Calculated properties

Within HSE06 hybrid DFT, CuAgHgSiTe$_{4}$ in No. 82 (remark: doubtful: it includes the strain energy of another functional's geometry) is found to have an energy of mixing from Cu2HgSiTe4 and Ag2HgSiTe4 in the I-42m structure of 2.124 meV/atom.